DFT results

| Formula | Symmetry | System | Functional | Computed smallest direct gap [eV] |
|---|---|---|---|---|
| ordered Ge0.25Si0.75 | P-4m2 | +2.4% strain applied along the [100] axis | GFN1-xTB (tight binding) | 0.260 |
| InGa2Al2N5 | Cm | - | r²SCAN0 | 3.840 |